formula, symmetry, method, volume [Å³/atom]
Co11NiZn4C2, I4mm, SevenNet-0 (machine-learned potential), 11